With ωB97X-D3(BJ), we obtain for gaseous Te(SMe)2⁺ (doublet, cation of: bis(methanethiolato)tellurium) a centre-to-ligand Te–S distance of 2.315 angstrom and a bond angle ∠(S–Te–S) of 100 degrees.